We ran DFT-LDA on a (100) film of intermetallic CoZnSn (~10 Å thick, indexed on the ordered crystal's axes) and found that its work function is 4.53 eV.

When trigonal Y3Sb2Se (space group P-3m1) is calculated with DFT (PBEsol), the bulk modulus is 71 GPa.

We ran r2SCAN+D4 on the (010) surface of Na2TlAs (space group P21/m) (11.3 Å film) and found that its calculated band gap is 0.69 eV.

We ran DFT-LDA on the (100) surface of NiCu2Si (space group I-4m2) (9.0 Å film) and found that its density of states within about 0.2 eV of the Fermi level is 0.400 states/eV per atom.